Computed values

[HSEsol] V2CGe in P63/mmc, (11-20) surface, 7.4 Å film: density of states within about 0.2 eV of the Fermi level = 0.427 states/eV per atom
[PET-OMAD-S (machine-learned potential)] GeSiCSn in Pm, neutral C vacancy (next to 1 Si), 32-atom supercell, referenced to the pure elements: formation energy = -0.68 eV
[r²SCAN] Ta₄AlC₃ MAX phase, Fe at the Ta position (3-fold site), Fe doping level: 12.5%: density of states within about 0.4 eV of the Fermi level = 0.248 states/eV per atom
[r²SCAN] MgCu2GeTe4 in I-42m, Cd substituting for Cu, 1 in 8: substitution energy = -0.08 eV
[HSE12] 1T-zirconium ditelluride in P3̄m1, Hf at the Zr position, 1 of 9 replaced: density of states within about 0.4 eV of the Fermi level = 0.123 states/eV per atom
[TASK] KSnH in Ama2: mean electron effective mass = 0.55 m_e
[rVV10] HfTiSSe₃ in C2/m, isolated sheet, 1 ML: density of states within about 0.2 eV of the Fermi level = 0.158 states/eV per atom
[r2SCAN-L] La₃Al₄Si₆ in P3̄m1, neutral Al vacancy (site 1 of 2), supercell of 52 atoms: density of states within about 0.4 eV of the Fermi level = 0.299 states/eV per atom
[r²SCAN] Sc₅Pt₄Sn in P4/mmm, Zr at the Sc position (site 3 of 3), 1 of 20 replaced: lattice constant a = 3.278 Å, lattice constant c = 17.52 Å, mean distance from the doped site to its 13 nearest neighbours = 3.121 Å, change in volume per atom = 0.042 %
[rVV10] In₇GaSe₈ in P3m1, neutral In antisite on the Se site (site 7 of 8), supercell of 48 atoms: computed gap between filled and empty levels = 0.000 eV
[r²SCAN] MgSc₂Ge₂ in P4/mbm, neutral interstitial C atom, supercell of 30 atoms: largest shift of a host atom = 0.308 Å
[HSE06] Hf2NiSi2 in P4/mbm, neutral Ni vacancy, 30-atom cell, from the pure elements (remark: doubtful: it includes the strain energy of another functional's geometry): formation energy = 3.00 eV